4H-SiC [No. 186], oxygen-for-carbon substitution next to a germanium-for-silicon substitution (OC–GeSi), most stable configuration of each charge state; DD-r2SCAN (remark: not checked against measurements); relaxation volume ΔV_rel of the +2 charge state, Fermi energy at the valence band edge 1.4 Å³; relaxation volume in charge state +2 with the Fermi level at the conduction band minimum 2.4 Å³; formation energy shift per percent of tensile biaxial (001) strain, q = +2, at E_F = E_V -92 meV/%; rate of change of formation energy with axial tensile strain, stress applied along [100] only, charge +2, electron chemical potential at the valence band maximum -37 meV/%